| Crystal | System | Functional | Local magnetic moment in the atomic spheres of the Mg at 62.32 fs [μ_B] | Local magnetic moment in the atomic spheres of the Mg at 86.32 fs [μ_B] |
|---|---|---|---|---|
| clean MgO(100) surface | recoil ejection of Mg from the surface, individual trajectory of magnesium recoiling perpendicularly outward from 0.04 Å below the slab's highest atom, initial kinetic energy 12.64 eV, 5 Mg–O bonds to the surface, 0 K, 1.41 nm² cell | r2SCAN molecular dynamics | 0.18 | 0.07 |